Simulation summary

MACE-MPA-0 (machine-learned potential) run on orthorhombic MgRu5Y6 [Immm, orthorhombic] finished: atomic volume = 20.7 Å³/atom
AM05 run on cadmium silicon phosphide chalcopyrite, substitutional Se impurity at the Cd site, 1 out of 10 (remark: doubtful: it includes the strain energy of another functional's geometry) finished: substitution energy = 1.93 eV
DFT (PBEsol) run on BaCu4P2 [R-3m] finished: atomic volume = 16.1 Å³/atom
r2SCAN+SOC run on tetragonal CrRh [P4/mmm, tetragonal], (1 1 0) face, film 11.1 angstroms in thickness finished: net magnetization = 1.62 μB per atom
WC run on MnP-type molybdenum monoarsenide finished: electronic density of states near the Fermi level (within about 0.4 eV) = 0.660 states/eV per atom
DFT (r2SCAN) run on orthorhombic AgAl4Cu3Ti4 [Amm2, orthorhombic], neutral Ti-site vacancy (next to 2 Ag, 7 Al, 3 Cu and 4 Ti), supercell of 36 atoms finished: mean radial shift ⟨Δr⟩ of the defect's first neighbours (negative if inward) = 0.010 Å, maximum change in position of a host atom = 0.050 Å
hybrid DFT (HSE06) run on monoclinic BaSe6Ta2 [C2/m, monoclinic] finished: reciprocal of the direction-averaged inverse hole effective mass = 0.414 mₑ
PET-OMat-S (machine-learned potential) run on tetragonal Co3Ni2Si5 [P4/mmm, tetragonal] finished: wavenumber of the lowest-lying optical phonon at the Brillouin zone centre (negative if imaginary) = 65.70 cm^-1